Computed values

Formula & System & Method & DOS near E$_{F}$ (about ±0.2 eV) [states/eV per atom] & Spin polarisation of the electronic states near the Fermi level [%] & Highest spin magnetic moment among all atomic sites [μB] \\
\hline
AgLi & film, in (110) orientation,, thickness ~11 Å, Mn replacing the outermost Li atoms & GGA-PBE & 0.501 & -38.94 & 4.025 \\